Simulation summary

Pb<sub>4</sub>S<sub>3</sub>Se (space group Imma, orthorhombic) by SCAN => calculated band gap 0.48 eV